First-principles data

[r²SCAN+rVV10] Sb2F7 (space group P21/m): K/G = 2.06, speed of longitudinal sound waves = 3.04 km s⁻¹, transverse sound velocity = 1.65 km s⁻¹, mean sound speed = 1.84 km s⁻¹, θD = 223 K, amorphous limit of the lattice thermal conductivity = 0.59 W m⁻¹ K⁻¹
[r²SCAN+U] Sr3Mn2HfO9 (space group P-3m1): ab-plane effective electron mass = 0.77 m_e, electron effective mass along [001] = 0.75 m_e
[r2SCAN meta-GGA] K2PbCr2O8 (space group R-3m): pressure coefficient of the band gap dE_g/dP = 5.4 meV/GPa, computed band-gap deformation potential dE_g/d ln V = -0.25 eV, computed hydrostatic deformation potential of the lowest direct gap (dE/d ln V) = 1.69 eV, B = 45.8 GPa
[r2SCAN meta-GGA] Sc2ZrCo (space group Pnma): ΔHf = -0.13 eV atom⁻¹
[r2SCAN meta-GGA] Sr2Ni4Ga3Sn (space group P-4m2): plasma frequency ωp = 4.14 eV, rms electron group velocity at EF = 4.63 ×10⁵ m/s, product of electrical resistivity ρ and carrier mean free path λ = 13.9 ×10⁻¹⁶ Ω m², ωp,min = 2.92 eV, maximum Drude plasma frequency = 4.63 eV, ρ0λ along the best axis = 11.1 ×10⁻¹⁶ Ω m²
[r2SCAN meta-GGA] LaCu3Se3 (space group R-3): electron density-of-states effective mass = 2.1 m_e, NC (300 K) = 7.6e+19 per cm³, gap to the next-higher conduction band = 0.21 eV, hole effective mass mh* = 0.70 m_e, valence band DOS mass = 1.3 m_e, Nv at room temperature = 3.8e+19 per cm³
[r2SCAN meta-GGA] Sc2Ni4Al3 (space group Cmce): bandwidth of hyperbolic dispersion = 0.00 eV, mean imaginary part of the interband dielectric function from 800 to 2500 nm = 43
[r2SCAN meta-GGA] RhIr2Zn8 (space group Immm): volume-normalised absorption cross-section of a small spherical particle in water over 400–700 nm = 17 μm²/μm³, volume-normalised absorption cross-section of a small spherical particle in water over 700–1350 nm = 4.6 μm²/μm³
[r²SCAN+rVV10] BaCaLa2Te4 (space group P2/m): centroid of the occupied Te 5s PDOS (EF = 0) = -12.02 eV, 5p-projected electron count per Te site in the occupied bands = 4.9, centroid of the occupied Te 5p PDOS (EF = 0) = -3.74 eV
[r²SCAN+rVV10 shifted to the HSE06 gap] FrLiPo (space group P4/nmm): long-wavelength index of refraction = 2.33, ε∞ = 5.44, refractive index at 589 nm = 2.65, long-wavelength Δn = 0.031, birefringence value (Δn) at λ = 589 nm = 0.076, optical absorption edge at 1 μm⁻¹ (direct transitions only) = 2.02 eV
[r2SCAN meta-GGA] Rh4Sn3Bi (space group Pm): interband contribution to ε2 at 3 eV = 13, interband contribution to ε2 at 5 eV = 10
[r2SCAN meta-GGA] Ce2EuSi2S8 (space group Cc): europium electric field gradient (Vzz) = -9.75 ×10²¹ V/m², ηQ(Eu) = 0.45, modulus of the europium nuclear quadrupole coupling e²Qq/h = 213 MHz, highest NQR transition frequency for Eu = 61.6 MHz
[r2SCAN meta-GGA] CuAg2In4 (space group C2/m): 5p-projected electron count per In site in the occupied bands = 2.1, centroid of the occupied In 5p PDOS (EF = 0) = -3.29 eV
[r2SCAN meta-GGA] Ta2Mo (space group Cmcm): bare Drude plasma energy = 6.59 eV, smallest eigenvalue of the unscreened plasma frequency tensor = 5.47 eV, lowest-energy plasmon = 14.88 eV, localized surface plasmon resonance quality factor −ε1/ε2 at 633 nm = 0.04, fraction of incident sunlight absorbed by an opaque specimen = 35 %, visible light transmission (VLT) through a 10 nm film = 21 %
[r2SCAN meta-GGA] LaRhTe (space group P63/mmc): interband contribution to ε2 at 0.5 eV = 1.9, interband contribution to ε2 at 0.75 eV = 3.5, interband contribution to ε2 at 1 eV = 27, interband contribution to ε2 at 1.25 eV = 19, interband contribution to ε2 at 1.5 eV = 12, interband contribution to ε2 at 2 eV = 15
[r2SCAN meta-GGA] YBCO (Ba2YCu3O7): stiffness matrix element C11 = 239 GPa, stiffness matrix element C12 = 127 GPa, stiffness matrix element C13 = 67.8 GPa, stiffness matrix element C22 = 268 GPa, stiffness matrix element C23 = 65.2 GPa, stiffness matrix element C33 = 163 GPa